{"formula": "Pt2Ru2GeSi3", "sg": "Pm", "case": "(001)-plane biaxial strain: +1.5%", "xc": "GGA-PBEsol", "V/N [Å³/atom]": 14.7}